First-principles data

We ran DFT (r2SCAN) on Na2Pb2Se3 (C2/m) and found that its hole effective mass mh* harmonically averaged over directions is 0.377 m₀.

When TeAsBr (P63mc) is calculated with DFT (LDA), the hole effective mass mh* harmonically averaged over directions is 0.517 m₀, the arithmetic mean of the Voigt and Reuss shear moduli is 19.50 GPa, the VRH-averaged elastic modulus E is 48.94 GPa, the C11 is 74.90 GPa and the C12 is 24.65 GPa.

We ran r²SCAN+D4 on RbAuSe2O8 (P-1) and found that its hole effective mass mh* harmonically averaged over directions is 2.554 m₀.

We ran HLE17 on SnPbCl2I2 (P-1) (remark: doubtful) and found that its hole effective mass mh* harmonically averaged over directions is 3.297 m₀.

We ran r²SCAN+D3(BJ)-ATM on ordered ZnGe0.5Si0.5N2 (I-4) (remark: doubtful) and found that its hole effective mass mh* harmonically averaged over directions is 1.289 m₀.

We ran MVS on CaMgRb2I6 (Pm) (remark: doubtful) and found that its hole effective mass mh* harmonically averaged over directions is 1.449 m₀.

We ran GLLB-SC on HfSi2C3 (P3m1) and found that its hole effective mass mh* harmonically averaged over directions is 0.760 m₀.

When ordered BeMg0.5Hg0.5Se2 (I-4) is calculated with GLLB-SC, the hole effective mass mh* harmonically averaged over directions is 0.390 m₀.

When KNa2TlBr3Cl (Pm) is calculated with SCAN, the hole effective mass mh* harmonically averaged over directions is 1.692 m₀.

We ran DFT (PBEsol) on SrTiF6 (R-3) (remark: doubtful) and found that its hole effective mass mh* harmonically averaged over directions is 6.215 m₀.

We ran r²SCAN+D3(BJ) on Y2H2TeSe3 (Pm) (remark: doubtful) and found that its hole effective mass mh* harmonically averaged over directions is 0.454 m₀.

When In2Ga4P3As3 (P3m1) is calculated with DFT (r2SCAN), the hole effective mass mh* harmonically averaged over directions is 0.195 m₀.

We ran r²SCAN+D3(BJ) on Ga6N5As (P31m) and found that its hole effective mass mh* harmonically averaged over directions is 0.403 m₀.

When ordered In0.25Al0.75As0.5Sb0.5 (Pm) is calculated with DFT (r2SCAN), the hole effective mass mh* harmonically averaged over directions is 0.222 m₀ and the highest Γ-point phonon frequency of the simulation cell is 354.4 cm^-1.

When CaMgPH (P4/nmm) is calculated with LDA (VWN), the hole effective mass mh* harmonically averaged over directions is 0.812 m₀.

We ran GAM on SrPb4Se4S (Immm) and found that its hole effective mass mh* harmonically averaged over directions is 0.251 m₀ and its energy of mixing ΔE_mix (reference states: SrPb4Se5 and SrPb4S5, both in space group Immm) is 3.366 meV atom⁻¹.

We ran DFT (PBEsol) on ordered Cs0.5K0.5NaS (P4mm) and found that its hole effective mass mh* harmonically averaged over directions is 1.290 m₀, its arithmetic mean of the Voigt and Reuss shear moduli is 10.62 GPa, its VRH-averaged elastic modulus E is 27.75 GPa, its C11 is 44.48 GPa and its C12 is 7.87 GPa.

We ran mBJ on ScNaTe2 (P-3m1) and found that its hole effective mass mh* harmonically averaged over directions is 0.347 m₀.

When chalcopyrite LiGaSe2 is calculated with WC, the hole effective mass mh* harmonically averaged over directions is 0.432 m₀.

When CsMg4Sb3 (P4/mmm) is calculated with DFT (r2SCAN), the hole effective mass mh* harmonically averaged over directions is 0.749 m₀.

We ran MS2 on ZrAuAl (F-43m) and found that its hole effective mass mh* harmonically averaged over directions is 0.262 m₀.

When KSnBr3 (R3c) is calculated with DFT (r2SCAN), the hole effective mass mh* harmonically averaged over directions is 0.497 m₀, the arithmetic mean of the Voigt and Reuss shear moduli is 2.53 GPa, the VRH-averaged elastic modulus E is 6.76 GPa, the C11 is 11.74 GPa, the C12 is 7.39 GPa and the C13 is 4.97 GPa.

We ran DFT (r2SCAN) on Cu2CdSiSe2Te2 (C2) and found that its hole effective mass mh* harmonically averaged over directions is 0.227 m₀.

We ran DFT (PBEsol) on Cd2MgS2Te (Imm2) (remark: doubtful) and found that its hole effective mass mh* harmonically averaged over directions is 0.551 m₀.